Calculated properties

r2SCAN predicts that ScTi2B6 (P6/mmm) has a net magnetization of 0.00 Bohr magnetons per atom.